Compound; Space group; Functional; Result
Y3Pt4Al7; Immm; r2SCAN meta-GGA; mean atomic volume 18.4 A^3/atom
tetragonal B2 K1 Os2; I4/mmm; r2SCAN meta-GGA; magnetization M 0.00 μB per atom